Crystal	System	Theory	Remark	Result
In-Ga-Zn oxide (amorphous, 3:1:1 metal atomic ratio)	O atom (neighbours Ga at 2.11 Å (which has 5 O), In at 2.16 Å (6 O), In at 2.17 Å (6 O), In at 2.28 Å (4 O); 3.07 Å from the defect) at an O vacancy (charge +1; the missing O was bonded to 4 In; nearest metals In at 2.1 Å, In at 2.2 Å, In at 2.6 Å, In at 2.6 Å and In at 3.7 Å)	LAK on r2SCAN geometries	a learned potential made the glass; the structure isn't a minimum in HSE06; it may ionize in a larger cell; this form is never the stable one in HSE06	s-projected atomic spin population (PAW sphere) 0.007 electrons; p spin population ρp inside the atom's PAW sphere 0.047 electrons
In-Ga-Zn oxide (amorphous, 1:3:2 metal atomic ratio)	Ga atom (neighbours O at 1.82, 1.84 and 1.86 Å; nearest metal Ga at 3.04 Å; 1.7 Å from the defect) at an O vacancy (charge +1; the missing O was bonded to 3 Ga; nearest metals Ga at 1.7 Å, Ga at 1.8 Å, Ga at 1.9 Å, Zn at 3.5 Å and Zn at 3.5 Å)	HSE06 on r2SCAN geometries	a learned potential made the glass; this form is never the stable one in HSE06	s-projected atomic spin population (PAW sphere) 0.030 electrons; p spin population ρp inside the atom's PAW sphere 0.047 electrons; on-site d spin population (PAW sphere) 0.015 electrons
low-density amorphous InGaZnO4 (5.24 g/cm³)	In atom (neighbours O at 2.09, 2.10, 2.15, 2.18 and 2.22 Å; nearest metal Zn at 3.21 Å; 3.49 Å from the defect) at an O vacancy holding one H (charge 0; as H on metal; the missing O was bonded to 2 In and 1 Zn; nearest metals In at 1.8 Å, In at 1.9 Å, Zn at 2.2 Å, Zn at 2.5 Å and In at 3.5 Å)	HSE06 on r2SCAN geometries	a learned potential made the glass; this form is never the stable one in HSE06	s-projected atomic spin population (PAW sphere) 0.002 electrons; p spin population ρp inside the atom's PAW sphere 0.000 electrons; on-site d spin population (PAW sphere) 0.000 electrons
amorphous In-Ga-Zn oxide (In:Ga:Zn = 1:2:1)	Ga atom (neighbours O at 1.80, 1.87 and 1.92 Å; H at 1.58 Å; nearest metal Zn at 2.93 Å; 1.58 Å from the defect) at an O vacancy holding one H (charge 0; as H on metal; the missing O was bonded to 3 In and 1 Ga; nearest metals Ga at 2.2 Å, In at 2.4 Å, In at 2.5 Å, In at 2.6 Å and Zn at 3.1 Å)	HSE06 on r2SCAN geometries	a learned potential made the glass; it may ionize in a larger cell; this form is never the stable one in HSE06	s-projected atomic spin population (PAW sphere) 0.004 electrons; p spin population ρp inside the atom's PAW sphere 0.008 electrons; on-site d spin population (PAW sphere) 0.001 electrons
amorphous Ga-Zn oxide (Ga:Zn = 5:1)	Ga atom (neighbours O at 1.85, 1.92, 1.93, 1.98 and 2.02 Å; nearest metal Ga at 2.79 Å; 4.83 Å from the defect) at an O vacancy (charge +1; the missing O was bonded to 3 Ga and 1 Zn; nearest metals Ga at 1.6 Å, Ga at 1.9 Å, Zn at 2.6 Å, Ga at 2.8 Å and Ga at 3.6 Å)	HSE06 on r2SCAN geometries	a learned potential made the glass; this form is never the stable one in HSE06	s-projected atomic spin population (PAW sphere) 0.001 electrons; p spin population ρp inside the atom's PAW sphere 0.001 electrons; on-site d spin population (PAW sphere) 0.000 electrons
a-InZnO (In:Zn = 1:3)	H atom (neighbours Zn at 1.63 Å (which has 3 O), Zn at 1.86 Å (3 O), In at 2.30 Å (5 O); nearest O at 2.76 and 2.89 Å; H at 1.98 Å) at an O vacancy holding two H (charge +1; as two H on metals; the missing O was bonded to 1 In and 3 Zn; nearest metals Zn at 1.9 Å, Zn at 2.1 Å, Zn at 2.2 Å, In at 2.4 Å and Zn at 3.0 Å)	r2SCAN	a learned potential made the glass; the structure isn't a minimum in HSE06; this form is never the stable one in HSE06	s-projected atomic spin population (PAW sphere) 0.051 electrons
amorphous In-Zn oxide (In:Zn = 2:1)	In atom (neighbours O at 2.11, 2.14 and 2.19 Å; H at 1.91 Å; nearest metal Zn at 3.06 Å; 1.91 Å from the defect) with the most spin in its sphere at an O vacancy holding one H (charge 0; as H on metal; the missing O was bonded to 3 In; nearest metals In at 2.0 Å, In at 2.0 Å, In at 2.7 Å, In at 3.4 Å and In at 3.5 Å)	HSE06 on r2SCAN geometries	a learned potential made the glass; it may ionize in a larger cell; this form is never the stable one in HSE06	s-projected atomic spin population (PAW sphere) 0.093 electrons; p spin population ρp inside the atom's PAW sphere 0.085 electrons; on-site d spin population (PAW sphere) 0.004 electrons
a-InZnO (In:Zn = 1:2)	O atom (neighbours Zn at 1.96 Å (which has 4 O), Zn at 2.02 Å (4 O), Zn at 2.02 Å (5 O), In at 2.16 Å (5 O); 2.48 Å from the defect) at interstitial H (charge 0; as H on metal; nearest metals Zn at 1.7 Å, In at 2.1 Å, In at 2.5 Å, Zn at 2.9 Å and Zn at 3.0 Å)	LAK on r2SCAN geometries	a learned potential made the glass; the structure isn't a minimum in HSE06; this form is never the stable one in HSE06	s-projected atomic spin population (PAW sphere) 0.004 electrons; p spin population ρp inside the atom's PAW sphere 0.128 electrons
amorphous In-Ga-Zn oxide (In:Ga:Zn = 1:1:2)	O atom (neighbours Zn at 1.90 Å (which has 4 O), Zn at 1.96 Å (4 O), In at 2.10 Å (5 O), Zn at 2.13 Å (4 O); 2.4 Å from the defect) at interstitial H (charge 0; as H on metal; nearest metals Zn at 1.7 Å, In at 2.2 Å, Zn at 2.4 Å, Zn at 2.6 Å and Zn at 3.2 Å)	LAK on r2SCAN geometries	a learned potential made the glass; the structure isn't a minimum in HSE06; this form is never the stable one in HSE06	s-projected atomic spin population (PAW sphere) 0.006 electrons; p spin population ρp inside the atom's PAW sphere 0.109 electrons
In-Ga-Zn oxide (amorphous, 3:1:2 metal atomic ratio)	In atom (neighbours O at 2.08, 2.10, 2.13, 2.21, 2.35 and 2.56 Å; nearest metal Zn at 3.08 Å; 3.9 Å from the defect) at interstitial H (charge 0; as H on metal; nearest metals Zn at 1.7 Å, Zn at 1.9 Å, Zn at 2.7 Å, In at 3.0 Å and Zn at 3.1 Å)	HSE06 on r2SCAN geometries	a learned potential made the glass; the structure isn't a minimum in HSE06; this form is never the stable one in HSE06	s-projected atomic spin population (PAW sphere) 0.002 electrons; p spin population ρp inside the atom's PAW sphere 0.004 electrons; on-site d spin population (PAW sphere) 0.002 electrons
In-Ga-Zn oxide (amorphous, 4:1:1 metal atomic ratio)	In atom (neighbours O at 2.14, 2.18, 2.19, 2.22, 2.24 and 2.38 Å; nearest metal Zn at 3.00 Å; 4.98 Å from the defect) at an O vacancy (charge +1; the missing O was bonded to 2 In and 1 Ga; nearest metals In at 1.5 Å, Ga at 2.6 Å, In at 2.7 Å, Zn at 3.2 Å and In at 4.7 Å)	r2SCAN	a learned potential made the glass; this form is never the stable one in HSE06	s-projected atomic spin population (PAW sphere) 0.002 electrons; p spin population ρp inside the atom's PAW sphere 0.002 electrons; on-site d spin population (PAW sphere) 0.001 electrons
a-InGaO (In:Ga = 1:2)	In atom (neighbours O at 2.14, 2.17, 2.18, 2.19, 2.24 and 2.32 Å; nearest metal Ga at 3.10 Å; 4.77 Å from the defect) at an O vacancy holding one H (charge 0; as H on metal; the missing O was bonded to 2 In and 1 Ga; nearest metals Ga at 1.6 Å, In at 2.2 Å, In at 2.7 Å, Ga at 3.1 Å and Ga at 3.4 Å)	LAK on r2SCAN geometries	a learned potential made the glass; this form is never the stable one in HSE06	s-projected atomic spin population (PAW sphere) 0.003 electrons; p spin population ρp inside the atom's PAW sphere 0.002 electrons; on-site d spin population (PAW sphere) 0.001 electrons
In-Ga-Zn oxide (amorphous, 1:3:6 metal atomic ratio)	O atom (neighbours Ga at 1.85 Å (which has 4 O), Zn at 2.02 Å (4 O), In at 2.23 Å (5 O); 2.41 Å from the defect) at an O vacancy (charge +1; the missing O was bonded to 1 In, 2 Ga and 1 Zn; nearest metals Ga at 1.7 Å, Zn at 1.9 Å, In at 2.5 Å, Ga at 2.7 Å and Ga at 3.0 Å)	r2SCAN	a learned potential made the glass; it may ionize in a larger cell; this form is never the stable one in HSE06	s-projected atomic spin population (PAW sphere) 0.006 electrons; p spin population ρp inside the atom's PAW sphere 0.018 electrons
In-Ga-Zn oxide (amorphous, 3:2:1 metal atomic ratio)	In atom (neighbours O at 2.03, 2.05, 2.17, 2.21, 2.32 and 2.47 Å; nearest metal In at 3.07 Å; 4.85 Å from the defect) at an O vacancy holding two H (charge +1; as H2; the missing O was bonded to 2 In, 1 Ga and 1 Zn; nearest metals Ga at 2.0 Å, Zn at 2.6 Å, In at 2.8 Å, In at 3.1 Å and In at 3.6 Å)	LAK on r2SCAN geometries	a learned potential made the glass; it may ionize in a larger cell; this form is never the stable one in HSE06	s-projected atomic spin population (PAW sphere) 0.006 electrons; p spin population ρp inside the atom's PAW sphere 0.002 electrons; on-site d spin population (PAW sphere) 0.000 electrons
In-Ga-Zn oxide (amorphous, 2:1:3 metal atomic ratio)	O atom (neighbours Zn at 1.93 Å (which has 4 O), Ga at 1.96 Å (6 O), In at 2.16 Å (4 O), Ga at 2.24 Å (5 O); 4.01 Å from the defect) at an O vacancy holding one H (charge 0; as H on metal; the missing O was bonded to 2 In, 1 Ga and 1 Zn; nearest metals Zn at 2.1 Å, In at 2.2 Å, In at 2.2 Å, Ga at 2.2 Å and Zn at 3.4 Å)	r2SCAN	a learned potential made the glass; this form is never the stable one in HSE06	s-projected atomic spin population (PAW sphere) 0.003 electrons; p spin population ρp inside the atom's PAW sphere 0.084 electrons
a-GaZnO (Ga:Zn = 1:5)	O atom (neighbours Ga at 1.83 Å (which has 3 O), Zn at 1.99 Å (4 O), Zn at 2.17 Å (5 O), Zn at 2.29 Å (5 O); 2.86 Å from the defect) at an O vacancy (charge +1; the missing O was bonded to 1 Ga and 3 Zn; nearest metals Ga at 1.5 Å, Zn at 1.9 Å, Zn at 2.2 Å, Zn at 2.3 Å and Zn at 3.4 Å)	r2SCAN	a learned potential made the glass; this form is never the stable one in HSE06	s-projected atomic spin population (PAW sphere) 0.004 electrons; p spin population ρp inside the atom's PAW sphere 0.070 electrons
amorphous Ga-Zn oxide (Ga:Zn = 2:1)	Ga atom (neighbours O at 1.82, 1.86 and 1.87 Å; nearest metal Ga at 2.80 Å; 1.78 Å from the defect) at an O vacancy holding one H (charge 0; as H on metal; the missing O was bonded to 2 Ga and 1 Zn; nearest metals Ga at 1.6 Å, Ga at 1.8 Å, Zn at 2.1 Å, Ga at 3.2 Å and Ga at 3.3 Å)	LAK on r2SCAN geometries	a learned potential made the glass; this form is never the stable one in HSE06	s-projected atomic spin population (PAW sphere) 0.042 electrons; p spin population ρp inside the atom's PAW sphere 0.068 electrons; on-site d spin population (PAW sphere) 0.016 electrons
a-GaZnO (Ga:Zn = 1:2)	Zn atom (neighbours O at 1.90, 1.94 and 2.11 Å; nearest metal Ga at 2.61 Å; 5.11 Å from the defect) at an O vacancy holding one H (charge 0; as H on metal; the missing O was bonded to 1 Ga and 2 Zn; nearest metals Zn at 1.4 Å, Zn at 2.0 Å, Ga at 2.6 Å, Ga at 3.2 Å and Zn at 3.5 Å)	HSE06 on r2SCAN geometries	a learned potential made the glass; this form is never the stable one in HSE06	s-projected atomic spin population (PAW sphere) 0.054 electrons; p spin population ρp inside the atom's PAW sphere 0.060 electrons; on-site d spin population (PAW sphere) 0.016 electrons
In-Ga-Zn oxide (amorphous, 1:4:1 metal atomic ratio)	H atom (neighbours Ga at 1.83 Å (which has 4 O); nearest O at 2.64 and 2.74 Å; H at 0.908 Å) at an O vacancy holding two H (charge +1; as H2; the missing O was bonded to 1 In and 2 Ga; nearest metals Ga at 2.1 Å, In at 2.5 Å, Ga at 2.6 Å, Ga at 2.9 Å and Ga at 3.4 Å)	HSE06 on r2SCAN geometries	a learned potential made the glass; this form is never the stable one in HSE06	s-projected atomic spin population (PAW sphere) 0.032 electrons
amorphous In-Zn oxide (In:Zn = 1:5)	H atom (neighbours Zn at 1.69 Å (which has 3 O), Zn at 1.76 Å (4 O); nearest O at 2.41 and 2.55 Å) at an O vacancy holding one H (charge 0; as H on metal; the missing O was bonded to 1 In and 2 Zn; nearest metals In at 1.7 Å, Zn at 2.2 Å, Zn at 2.5 Å, Zn at 2.6 Å and Zn at 3.1 Å)	LAK on r2SCAN geometries	a learned potential made the glass; this form is never the stable one in HSE06	s-projected atomic spin population (PAW sphere) 0.015 electrons
a-InGaO (In:Ga = 3:1)	O atom (neighbours Ga at 1.90 Å (which has 3 O), In at 2.14 Å (5 O), In at 2.23 Å (6 O), In at 2.49 Å (6 O); 2.81 Å from the defect) at an O vacancy (charge +1; the missing O was bonded to 2 In and 1 Ga; nearest metals Ga at 2.0 Å, In at 2.3 Å, In at 2.4 Å, Ga at 2.9 Å and In at 3.5 Å)	HSE06 on r2SCAN geometries	a learned potential made the glass; it may ionize in a larger cell; this form is never the stable one in HSE06	s-projected atomic spin population (PAW sphere) 0.008 electrons; p spin population ρp inside the atom's PAW sphere 0.027 electrons
In-Ga-Zn oxide (amorphous, 5:1:6 metal atomic ratio)	Zn atom (neighbours O at 1.92, 1.94 and 1.99 Å; H at 1.79 Å; nearest metal Ga at 3.06 Å; 1.79 Å from the defect) at interstitial H (charge 0; as H on metal; nearest metals Zn at 1.7 Å, Zn at 1.8 Å, Ga at 2.9 Å, In at 3.0 Å and Zn at 3.1 Å)	HSE06 on r2SCAN geometries	a learned potential made the glass; the structure isn't a minimum in HSE06; this form is never the stable one in HSE06	s-projected atomic spin population (PAW sphere) -0.014 electrons; p spin population ρp inside the atom's PAW sphere 0.012 electrons; on-site d spin population (PAW sphere) 0.056 electrons
amorphous In-Ga-Zn oxide (In:Ga:Zn = 2:3:1)	In atom (neighbours O at 2.10, 2.15, 2.18, 2.18, 2.25 and 2.39 Å; nearest metal Ga at 3.07 Å; 4.1 Å from the defect) at an O vacancy holding one H (charge 0; as H on metal; the missing O was bonded to 1 In and 2 Ga; nearest metals In at 2.0 Å, Zn at 2.2 Å, In at 3.1 Å, Ga at 3.2 Å and Ga at 3.2 Å)	HSE06 on r2SCAN geometries	a learned potential made the glass; this form is never the stable one in HSE06	s-projected atomic spin population (PAW sphere) 0.008 electrons; p spin population ρp inside the atom's PAW sphere 0.004 electrons; on-site d spin population (PAW sphere) 0.001 electrons
am-Ga2O3	Ga atom (neighbours O at 1.89, 1.92 and 2.01 Å; nearest metal Ga at 2.89 Å; 1.85 Å from the defect) with the most spin in its sphere at an O vacancy (charge +1; the missing O was bonded to 2 Ga; nearest metals Ga at 1.9 Å, Ga at 2.9 Å, Ga at 3.1 Å, Ga at 3.4 Å and Ga at 3.5 Å)	r2SCAN	a learned potential made the glass; this form is never the stable one in HSE06	s-projected atomic spin population (PAW sphere) 0.242 electrons; p spin population ρp inside the atom's PAW sphere 0.139 electrons; on-site d spin population (PAW sphere) -0.004 electrons